At the SCAN+rVV10 level, neutral antisite S on the Sn sublattice (SSn) in Pb<sub>3</sub>SnSSe<sub>3</sub> (Amm2, No. 38) (32-site supercell, all Δμ = 0 relative to the elemental phases) (remark: doubtful: it includes the strain energy of another functional's geometry) shows a formation energy of 1.9 eV.
At the GGA-PBEsol level, substitutional Zr on the Ti site (Zr<sub>Ti</sub>) in Ti<sub>2</sub>NbVO<sub>8</sub> (Immm, No. 71) (on 1 of 8 sublattice sites) shows a density of states within about 0.4 eV of the Fermi level of 0.354 states/eV per atom, a spin polarisation near the Fermi level of 74.95 %, a net spin moment of the cell of 7.999 μB and a largest spin moment on one atom of 1.306 μB.
At the PBEsol+DMFT level, a neutral Cu vacancy defect (VCu) in Ba<sub>2</sub>CuAuO<sub>4</sub> (P4/mmm, No. 123) (32-site supercell) shows a largest lasting moment of a d shell in the paramagnet of 0.036 μB and a largest instantaneous moment of a d shell of 0.397 μB.
According to HSE06, perovskite potassium tantalate has a computed widest gap near the Fermi level of 3.503 eV and a computed gap between filled and empty levels of 3.503 eV. In the lab, it shows a band gap of 3.5 eV (perovskite, approximate).
At the rVV10 level, a neutral S vacancy (site 5 of 10) in Hf3ZrTaS10 (P3m1) (45-atom cell, from the pure elements) shows a formation energy of 3.6 eV.
At the r²SCAN level, a neutral Cr-on-Al antisite in Ti4CrAlN2 (P-6m2) (32-atom cell) shows a density of states within about 0.4 eV of the Fermi level of 0.578 states/eV per atom, a spin polarisation near the Fermi level of 14.22 % and a largest spin moment on one atom of 3.426 μB.
According to GGA-PBEsol, a neutral O interstitial in MgMnAu14 (P4/mmm) (32-atom cell) (remark: doubtful) has a net spin moment of the cell of 8.782 μB.
At the BEEF-vdW level, a (11-20)-oriented slab of PtFeO<sub>2</sub> (about 8 Å thick, orientation given in the ordered crystal's axes, with chromium in place of the outermost iron) shows a net magnetic moment of 0.4 μB/atom.